Simulation summary

compound; theory; remark; 0 K thermochemical limit for the reaction [eV]
gas-phase dissociative ionization e⁻ + Al(tBu)Cl2 → AlCl2 + tBu⁺ + 2 e⁻; CCSD(T)//ωB97X-D3(BJ); not checked against measurements; 9.88